Rb2MgCdBr6 (P4/m), start: r²SCAN
functional: GW (G0W0@r2SCAN)
calculated electronic band gap: 4.50 eV

KNa3P6 (Fmm2)
functional: r2SCAN+rVV10
E_f: -0.44 eV per atom

K3Bi5O12 (Pm)
functional: DFT-r2SCAN
mass density: 7.34 g cm⁻³
energy relative to the most stable decomposition products: 24 meV/atom
E_coh: 3.67 eV per atom
electronic density of states at the Fermi level N(EF): 0.09 per eV per atom

Nd3Pd3Bi4 (I-43d)
functional: DFT-r2SCAN
bulk modulus K: 73 GPa